molybdenum ruthenium boride MoRuB [Pmma]
functional: r²SCAN
formation energy per atom: -0.29 eV atom⁻¹

Ra3P2O8 [R-3m]
functional: r²SCAN
formation energy per atom: -3.08 eV atom⁻¹

zinc-blende aluminium arsenide [F-43m]
functional: HSE06
formation energy per atom: -0.61 eV atom⁻¹
measured: formation enthalpy = -120 kJ/mol, or -0.6 eV/atom

CaPb4Te5 [C2/m]
functional: r²SCAN+rVV10
formation energy per atom: -0.77 eV atom⁻¹

Y5Si3N9 [Cmce]
functional: r²SCAN
formation energy per atom: -1.63 eV atom⁻¹

HfGeNbN4 [C222_1]
functional: r²SCAN
formation energy per atom: -1.00 eV atom⁻¹

LiMg2Be8AlN8 [C2/m]
functional: HSE06
formation energy per atom: -1.12 eV atom⁻¹

lithium tin boride LiSnB6 [Cmce]
functional: r²SCAN+rVV10
formation energy per atom: -0.05 eV atom⁻¹